CdGa$_{2}$GeAs$_{4}$ (1 1 0) (#121); r2SCAN+rVV10; surface energy γ: 0.8 J/m²
Mg$_{4}$CdSe$_{5}$ (10$\bar{1}$0) (#156); r2SCAN+rVV10; surface energy γ: 0.6 J/m²
Sc4SiTe3 (P2/c), (10-1) surface; r2SCAN+rVV10; surface energy γ: 0.7 J/m²
TiV$_{3}$ (0 0 1) (#129); DFT (r2SCAN); surface energy γ: 1.6 J/m²